| compound | space group | case | method | remark | calculated electronic band gap [eV] |
|---|---|---|---|---|---|
| silver copper gallium sulfide (AgCu2GaS4) | Pmn21 | uniaxial [001] strain of -2% | PBEsol+SOC | - | 0.00 |
| C2Br3N | P21/c | at 1.5 GPa | GW (G0W0@r2SCAN) | - | 5.87 |
| Pd-Co-Pt-Ni compound Pd3CoPtNi7 | Pmm2 | using the Fe3CoPtNi7 cell parameters | PBEsol+DMFT | - | 0.00 |
| Sr2SeI2 | P-3m1 | - | HSE06+D3(BJ) | - | 3.78 |
| Ni-Cu-Al compound NiCu6Al | P4/mmm | - | DFT-LDA | - | 0.00 |
| rubidium lanthanum bismuth sulfide (Rb2LaBiS4) | P2/m | at 1 GPa | DFT-LDA | - | 1.89 |
| lanthanum copper titanium selenide (La3CuTiSe7) | P63 | - | DFT (PBEsol) | - | 1.35 |
| cesium manganese iron chloride (CsMnFeCl6) | P312 | - | r2SCAN meta-GGA | not the ground state; doubtful | 0.58 |
| Ge2SnSSe5 | Cm | - | r2SCAN+D3(BJ) | - | 0.46 |
| Pd-Pt-Ni compound Pd3PtNi6 | Cm | Cm atomic arrangement with 41% mixed pairs | HISS | - | 0.00 |
| sodium mercury manganese chloride (Na2HgMnCl6) | R3 | - | PBEsol+DMFT | - | 2.33 |
| Cr-Cu compound CrCu5 | P4/mmm | - | r2SCAN meta-GGA | not the ground state; doubtful | 0.00 |
| hafnium titanium germanide (Hf2TiGe2) | P4/mbm | - | HSE06 hybrid DFT | - | 0.00 |
| copper magnesium germanide (Cu6MgGe) | Cmmm | ordered variant in P4/mmm | HSE06 hybrid DFT | - | 0.00 |
| Ru-Ga compound RuGa | Immm | - | SG4 | - | 0.00 |
| PtSe5SF2 | P1 | - | rev-vdW-DF2 | - | 0.70 |